DFT results

La5Ru3Al2 (No. 199), Mn substitutional on Ru (Mn_Ru), site fraction 1/12 by HSE (remark: doubtful) => calculated energy gap between occupied and unoccupied states 0.037 eV, net spin magnetisation per cell 3 μ_B